Crystal	Space group	System	Method	Remark	Minimum Au–S interatomic distance in charge state +1 [Å]	Au dopant offset from the lattice site at q = +1 [Å]
ordered GeSe$_{0.75}$S$_{0.25}$	P-1	Au on the Ge site (Au$_\text{Ge}$), ordered alloy, host site 2i (neighbors: 1 × S, 2 × Se, ⟨d⟩ = 2.53 Å)	HSE06	this charge state isn't settled	2.35	0.86